First-principles data

Compound, Symmetry, Case, Theory, DOS near EF (about ±0.4 eV) [states/eV per atom]
Hf3Mo3C2N4, "P3m1, trigonal", -, MS2, 0.417
TaW2N3, "P-6m2, hexagonal", +1% uniaxial strain parallel to [0001], r²SCAN, 0.375